DFT results

Compound & Theory & Remark & Result \\
\hline
Zr(0001)/AgCu2PS4(010) interface & r²SCAN+rVV10 & this method failed a lab check: work of separation & separation work 3.11 J m-2 \\
Li(100)/HfMo2(100) interface & r²SCAN+rVV10 & - & separation work 2.29 J m-2; shortest interatomic distance across the interface 2.71 angstrom; work function of the film minus that of the substrate -0.688 eV \\
TiN(100)/ScNiSb(110) interface, fit 2 & r²SCAN+rVV10 & - & shortest interatomic distance across the interface 2.39 angstrom; interfacial dipole -1.23 eV \\
Al0.6Sc0.4O1.5/GaN heterojunction & r²SCAN & a learned potential made the glass & ρ (insulator) 3.15 g/cc; electronic dielectric constant of the gate insulator 3.18 \\
BiOCl monolayer on a Ru(0001) electrode & r²SCAN+rVV10 with HSE06 band edges & this method failed a lab check: a barrier's change between two contacts, against spectra & p-SBH 3.77 eV \\
bilayer with MoS2 on top of PdSe2 & r²SCAN+rVV10 with HSE06 band edges & - & barrier height for electrons going from the bottom layer to the top layer -0.409 eV \\
P-6m2 WN(0001) on P42/mbc SeO2(100) & r²SCAN+rVV10 with HSE06 band edges & this method failed a lab check: a barrier's change between two metals on one substrate & n-SBH 2.51 eV; p-SBH 2.51 eV \\
Zn0.375Cd0.625Se/Hg0.125Zn0.125Cd0.6875Mg0.0625Se on InP(001) & HSE06+SOC & - & barrier height for electrons going from the first layer to the second layer -0.270 eV; barrier height for holes going from the first layer to the second layer -0.0744 eV; calculated band gap of the first layer 1.62 eV; calculated band gap of the second layer 1.27 eV \\